First-principles data

r²SCAN run on europium hexaboride in Pm-3m finished: mean Bader charge (Eu) = 1.58 e, mean Bader charge (B) = -0.26 e
r²SCAN run on CsIr(PO4)2 in R-3 finished: energy of formation = -1.9 eV/atom
r²SCAN run on CuAuZn2 in I-4m2 finished: interband ε2 (0.5 eV) = 46, interband ε2 (0.75 eV) = 31, interband ε2 (1 eV) = 18, interband ε2 (1.25 eV) = 31, interband ε2 (1.5 eV) = 29, interband ε2 (2 eV) = 18
r2SCAN+rVV10 run on C18H18O2S2 in P21/c finished: electrons per atom (filled shells, C 2p) = 2.8, band centre from the valence band top (filled shells, C 2p) = -4.50 eV, electrons per atom (filled shells, H 1s) = 0.7, band centre from the valence band top (filled shells, H 1s) = -5.21 eV, electrons per atom (filled shells, O 2p) = 4.6, band centre from the valence band top (filled shells, O 2p) = -3.29 eV
r2SCAN+rVV10 run on Cs2LiAgCl4 in P4mm finished: nearest neighbours (Li–Cl) = 2.32 Å, nearest neighbours (Ag–Cl) = 2.50 Å, nearest neighbours (Cs–Cl) = 3.37 Å
r2SCAN+rVV10 run on RbK2MgCl5 in Immm finished: electron density of states mass = 0.45 m_e, effective density of conduction states at 300 K = 7.6e+18 per cm³, distance to the next conduction band = 1.51 eV, hole mass = 2.3 m_e, hole density of states mass = 7.9 m_e, effective density of valence states at 300 K = 5.6e+20 per cm³
r²SCAN run on SrMgCuZn2 in Imm2 finished: reflectance (450 nm) = 61 %, reflectance (550 nm) = 73 %, reflectance (633 nm) = 83 %, reflectance (650 nm) = 84 %
r²SCAN run on Y5In2As in I4/mcm finished: electrons per atom (filled shells, As 4s) = 1.6, band centre from the Fermi level (filled shells, As 4s) = -11.07 eV, electrons per atom (filled shells, As 4p) = 3.9, band centre from the Fermi level (filled shells, As 4p) = -3.13 eV
r2SCAN+rVV10 run on Fr2MnPo2 in Ibam finished: energy above hull = 0.0 meV/atom, density = 6.46 g/cm³, formation energy with spin-orbit coupling = -0.801 eV/atom
r²SCAN run on K2Cu(CO3)2 in Fdd2 finished: magnetisation = 0.076 T
r2SCAN+rVV10 run on PtC10N2H10Cl4 in C2/m finished: electron density of states mass = 5.3 m_e, effective density of conduction states at 300 K = 3.1e+20 per cm³, distance to the next conduction band = 1.46 eV, hole mass = 15 m_e, hole density of states mass = 20 m_e, effective density of valence states at 300 K = 2.3e+21 per cm³
r²SCAN run on Mn4AuAlC2 in P-6m2 finished: permittivity at 633 nm (ε1) = -0.48, permittivity at 633 nm (ε2) = 25